Simulation summary

We ran DFT-r2SCAN on interstitial Ni in monoclinic HfO2 (P21/c) (net spin 1 μB at charge +1 and 0 μB at charge 0) (remark: a lower electronic state was found; such values missed their lab check) and found that its relaxation energy (charge +1, from the geometry of charge 0) is 1.62 eV and its relaxation energy (charge 0, from the geometry of charge +1) is 1.82 eV.
When near-interfacial oxygen vacancy in the Al2SiO5/GaN(0001) system (3.3 Å into the amorphous Al2SiO5 from interface 2, the N face, (000-1), of GaN against Al2SiO5, at a site bonded to 1 Al + 1 Si) is calculated with TASK (remark: one site in one model; a nearby site is lower; a lower state of another sort isn't counted; includes a wider rearrangement of the stack; a lower structure may be missing; the same calculation in HSE06 missed its lab check), the transition level above valence band of GaN (+2/0) is 2.21 eV.